First-principles data

Task: estimate the detailed balance with unit sticking on RPBE//rev-vdW-DF2 result for CuI* on Al/Cu-terminated η2-CuAl(001), Miller indices in the b < c < a setting (remark: the same calculation in rev-vdW-DF2 missed its lab check on binding energies).
Answer: log10 of the desorption rate constant in s⁻¹ (200 °C) -10.8, log10 of the desorption rate constant in s⁻¹ (300 °C) -6.1 and log10 of the desorption rate constant in s⁻¹ (400 °C) -2.9

Q: What does r²SCAN+rVV10//rev-vdW-DF2 give for the reaction Si2H6* + Cl* → SiH3SiH2* + HCl* on Si-terminated NiSi2(111) precovered with 8.7 Cl per nm² (1.15 nm² cell) (remark: not checked against measurements; the surface itself rearranges; the layer rearranges into a higher form than its reference, and a lower one may exist)?
A: The reaction energy (each species adsorbed separately) is 0.60 eV.

Q: What does DFT (r2SCAN) give for interstitial H in amorphous In-Si oxide (In:Si = 14:1) (152-atom sample no. 2, Fermi level at the conduction band minimum, against ½H2) (remark: a learned potential made the glass; the activation energy is too high, to judge by measurements on In-Ga-Zn oxides)?
A: The lowest formation energy plus long-range migration barrier (charge +1) is -0.36 eV.

Q: What does rev-vdW-DF2 give for MoI4 adsorbed on Mo(110) precovered with 14.3 Al per nm² (1.12 nm² cell)?
A: The net Bader charge on the adsorbate is -2.63 e, the work function change on adsorption is -0.06 eV and the highest harmonic wavenumber of the adsorbate is 205 cm-1.

Task: estimate the DD-PBE0 result for an O₂_i molecule in a-In-Ga-Zn-O at an In:Ga:Zn atomic ratio of 3:1:1 (average over void-adjacent sites, EF = EC, referenced to gas-phase O₂) (remark: a learned potential made the glass; not checked against measurements, and a related check on crystals missed; without dispersion).
Answer: formation energy (charge -2) -0.16 eV

Task: estimate the r²SCAN+rVV10 result for monoclinic (P21/c) HfO2 with K on 6.25% of the cation sites and compensating vacancies on 4.69% of the O sites (stress-free, one quasi-random Hf30K2O61 cell) (remark: not checked against measurements; the polar phase is strongly distorted).
Answer: energy relative to the polar Pca21 phase -34.2 meV per formula unit

Task: estimate the HSE06 ΔSCF on r²SCAN+rVV10 geometries result for a surface Al atom (bonded to 3 O, and to F of the adsorbate; 1.7 Å below the adsorbate-free surface's top heavy atom) beside reacted HF (split into F (on Al) and H2O (with OH from the slab, with no bond to the surface)) on (0001) face of alpha-phase Al₂O₃, hydroxylated to 5.1 terminally bound and 5.1 bridge-bonded OH per nm² (adsorbate coverage of 0.73 per nm²) (remark: its lab check passed, but had no case like this; its calibration, in a metal, may not carry over; other products may be lower).
Answer: core-level Al 2p3/2 binding energy (from the vacuum level of the adsorbate-free surface, calibrated to one measured line) 79.97 eV

Q: What does r²SCAN ΔSCF on r²SCAN+rVV10 geometries give for a C atom (in CO2; bonded to 2 O, and to Si of the surface) of reacted CO2 (inserted into a surface Si-Si bond) on Si(100)-(2×1), with one F on each dimer atom (coverage 0.85 per nm²) (remark: not checked against measurements; other products may be lower; less sure, as electrons probably drifted into a level that the hole pulls down)?
A: The core-level C 1s binding-energy shift (relative to C bonded to 2 O in gaseous CO2) is -3.98 eV and the final-state (screening) part of the C 1s shift (relative to C bonded to 2 O in gaseous CO2) is -3.96 eV.

Task: estimate the PBE0-D3(BJ)/SMD//B3LYP-D4 result for the Si-N cleavage reaction in silicon nitride wet etching by aqueous OH⁻ (model cluster SiF₃-NHSiH₃) (with 4 extra explicit water molecules and 1 M etchant, via an associative route) (remark: this method missed its lab check; ωB97M-V's Si-N barriers are far below those from measured etch rates).
Answer: Gibbs energy barrier at 25 °C (largest rise from the reactants or any minimum reached first) 50.1 kJ/mol and log10 of the Eyring rate per bond in s⁻¹ (25 °C, 1 mol/L of etchant) 4.0

Q: What does r²SCAN molecular dynamics give for one impact of a neutral 15 eV Ar atom on ML WSe₂ (along the surface normal, aimed 0.1 Å off the outermost atom (Se), line of flight 0.10 Å from Se at the top and 1.81 Å from W 1.7 Å down from the top, substrate at 0 K) (remark: not checked against measurements; one trajectory, not a mean)?
A: The kinetic energy of the reflected Ar is 2.54 eV, the share of its energy that the reflected Ar keeps is 17.0 %, the exit angle of the reflected Ar (from the normal) is 14 degrees and the scattering angle of the reflected Ar (from its incident direction) is 166 degrees.

Task: estimate the harmonic transition-state theory on RPBE//rev-vdW-DF2 result for Si₃H₈* dissociating to SiH₃SiHSiH₃* + H* on Co/Si-terminated CoSi(100) at 0.6 iPr-dad/nm² (1.56 nm² cell, iPr-dad: 1,4-diisopropyl-1,4-diazabutadiene) (remark: an adsorbate has partly split; an adsorbed state may be short-lived; it may split as it lands).
Answer: log10 of the forward rate constant in s⁻¹ (200 °C) 10.4, log10 of the forward rate constant in s⁻¹ (300 °C) 10.9 and log10 of the forward rate constant in s⁻¹ (400 °C) 11.3

Task: estimate the RPBE on r²SCAN geometries result for vacancy-mediated Y diffusion in cubic RuTi (Pm3̄m, cubic) (occupying the Ti lattice site, associated with a missing Ti atom) (remark: the same calculation in r2SCAN missed its lab check; an upper bound).
Answer: activation energy of diffusion at a fixed vacancy concentration 2.26 eV

Q: What does r²SCAN+rVV10 give for the reaction O(surface) + F2(g) → 2 F(surface) + 1/2 O2(g) on initially bare tetragonal SrTiO3(001), TiO2-ended, after replacing 7.4 O per nm² by 2 F each (1.21 nm² cell) (remark: not checked against measurements; a rebuilt layer, which a real surface needn't reach; the slab may be too thin)?
A: The mean reaction energy (from zero up to this coverage) is -5.35 eV.

Q: What does DFT (r2SCAN) give for Al on La's site next to a vacancy of La in hexagonal La2O3 (P-3m1) (charge -3, C1 but nearly Cs symmetry, atom: the defect's Al, with 4 O and 1 La as neighbours)?
A: The single-atom (Einstein) wavenumber (stiffest axis, with all other atoms held) is 531 cm-1, the single-atom (Einstein) wavenumber (middle axis, with all other atoms held) is 480 cm-1 and the single-atom (Einstein) wavenumber (softest axis, with all other atoms held) is 440 cm-1.

Task: estimate the LAK on r²SCAN geometries result for an O atom (bonded to 1 In and 2 Zn; to 2 In and 2 Zn without the defect; 2.53 Å from the defect) at an O vacancy with two H 4.3 Å away (charge 0; as two H on metals; the missing O was bonded to 4 In; the metals nearest to the vacant site are In at 2.2 Å, In at 2.7 Å, In at 2.7 Å, In at 2.9 Å and Zn at 3.0 Å) in amorphous indium zinc oxide with an atomic In:Zn ratio of 1:2 (remark: such values missed their lab check; a learned potential made the glass; includes a lasting rearrangement of the glass; the sign means little, as η is near 1).
Answer: quadrupole coupling C_Q of ¹⁷O 4.09 MHz

Q: What does r²SCAN+rVV10 give for a surface Ta atom (bonded to H and 3 N; level with the adsorbate-free surface's top heavy atom) beside reacted MeOH (split into CH3O (on Ta) and H (on Ta)) on bare θ-TaN(0001), ending in Ta (adsorbate coverage of 1.12 per nm²) (remark: the surface is metastable, as it has a lower form; other products may be lower)?
A: The bond length Ta-H is 1.84 Å, the shortest bond length Ta-N is 2.21 Å and the longest bond length Ta-N is 2.24 Å.